r2SCAN+rVV10 run on YMo2SbO9(010) surface (space group #15) finished: surface energy per unit area = 0.56 J/m^2